Formula & Space group & Functional & Result \\
\hline
ε-NiIn & P6/mmm, hexagonal & r2SCAN meta-GGA & plasma energy 5.2 eV; root mean square Fermi speed 0.65 ×10⁶ m/s; coupling weighted logarithmic mean phonon energy 15 meV; coupling weighted root mean square phonon energy 18 meV; lambda times mean square phonon energy 57 meV²; phonon energy below which half of lambda lies 16 meV \\
Mg2Tl & P-62m & r2SCAN meta-GGA & plasma energy 5.2 eV; root mean square Fermi speed 0.84 ×10⁶ m/s; states of both spins at Fermi level 0.34 per eV per atom; electron phonon coupling lambda 0.53; transport electron phonon coupling 0.53; phonon energy below which half of the transport coupling lies 6.7 meV \\
BaPt3Cu2 & P6/mmm & r2SCAN meta-GGA & plasma energy 3.6 eV; root mean square Fermi speed 0.54 ×10⁶ m/s; coupling weighted logarithmic mean phonon energy 11 meV; coupling weighted root mean square phonon energy 12 meV; lambda times mean square phonon energy 31 meV²; phonon energy below which half of lambda lies 11 meV \\
ScCu2Si2 & I4/mmm & r2SCAN meta-GGA & plasma energy (a) 4.7 eV; plasma energy (c) 4.2 eV \\
Hf2NbTe2 & I4/mmm & PBEsol + spin-orbit coupling & plasma energy (a) 4.0 eV; plasma energy (c) 2.2 eV \\
rhombohedral Sc-Zr-Ru-Ga compound ScZr2Ru4Ga & R-3m, rhombohedral & r2SCAN meta-GGA & plasma energy 4.1 eV; root mean square Fermi speed 0.47 ×10⁶ m/s; coupling weighted logarithmic mean phonon energy 17 meV; coupling weighted root mean square phonon energy 20 meV; lambda times mean square phonon energy 93 meV²; phonon energy below which half of lambda lies 18 meV \\
cubic Mg-Pd-Bi compound MgPdBi & F-43m, cubic & r2SCAN meta-GGA & plasma energy 6.0 eV; root mean square Fermi speed 0.91 ×10⁶ m/s; coupling weighted logarithmic mean phonon energy 11 meV; coupling weighted root mean square phonon energy 14 meV; lambda times mean square phonon energy 72 meV²; phonon energy below which half of lambda lies 11 meV \\
orthorhombic scandium bismuth selenide (Sc4Bi3Se) & Cmmm, orthorhombic & PBEsol + spin-orbit coupling & plasma energy 3.3 eV; root mean square Fermi speed 0.50 ×10⁶ m/s; coupling weighted logarithmic mean phonon energy 15 meV; coupling weighted root mean square phonon energy 18 meV; lambda times mean square phonon energy 93 meV²; phonon energy below which half of lambda lies 17 meV \\
tetragonal calcium silver germanide (CaAg2Ge2) & I4/mmm, tetragonal & r2SCAN meta-GGA & plasma energy 5.4 eV; root mean square Fermi speed 0.92 ×10⁶ m/s; coupling weighted logarithmic mean phonon energy 13 meV; coupling weighted root mean square phonon energy 16 meV; lambda times mean square phonon energy 77 meV²; phonon energy below which half of lambda lies 16 meV \\
tetragonal Mn-Co-Al compound Mn3Co4Al & I4/mmm, tetragonal & DFT (PBEsol) & plasma energy (carriers by spin, majority) 2.2 eV; states at Fermi level (carriers by spin, majority) 0.46 per eV per atom; electron phonon coupling lambda (carriers by spin, majority) 0.21; transport electron phonon coupling (carriers by spin, majority) 0.22 \\
Zr3GeN & Cmcm & r2SCAN meta-GGA & plasma energy 3.2 eV; root mean square Fermi speed 0.39 ×10⁶ m/s; states of both spins at Fermi level 0.45 per eV per atom; electron phonon coupling lambda 0.37; transport electron phonon coupling 0.36; phonon energy below which half of the transport coupling lies 22 meV \\
orthorhombic titanium copper germanide (TiCuGe) & Pnma, orthorhombic & r2SCAN meta-GGA & plasma energy 2.5 eV; root mean square Fermi speed 0.24 ×10⁶ m/s; coupling weighted logarithmic mean phonon energy 19 meV; coupling weighted root mean square phonon energy 22 meV; lambda times mean square phonon energy 150 meV²; phonon energy below which half of lambda lies 20 meV \\
A15 Mo3Os & Pm-3n, cubic & r2SCAN meta-GGA & plasma energy 5.2 eV; root mean square Fermi speed 0.42 ×10⁶ m/s; states of both spins at Fermi level 0.88 per eV per atom; electron phonon coupling lambda 1.49; transport electron phonon coupling 1.52; phonon energy below which half of the transport coupling lies 13 meV \\
hexagonal Lu-Ag-Sn compound LuAgSn & P-62m, hexagonal & r2SCAN meta-GGA & plasma energy 1.9 eV; root mean square Fermi speed 0.49 ×10⁶ m/s; states of both spins at Fermi level 0.12 per eV per atom; electron phonon coupling lambda 0.12; transport electron phonon coupling 0.13; phonon energy below which half of the transport coupling lies 9.7 meV \\
hexagonal scandium monotelluride & P63/mmc, hexagonal & r2SCAN meta-GGA & plasma energy 2.3 eV; root mean square Fermi speed 0.27 ×10⁶ m/s; states of both spins at Fermi level 0.68 per eV per atom; electron phonon coupling lambda 0.38; transport electron phonon coupling 0.44; phonon energy below which half of the transport coupling lies 16 meV \\
trigonal Zr10Ge6C & P-31m, trigonal & r2SCAN meta-GGA & plasma energy (a) 1.8 eV; plasma energy (c) 3.2 eV \\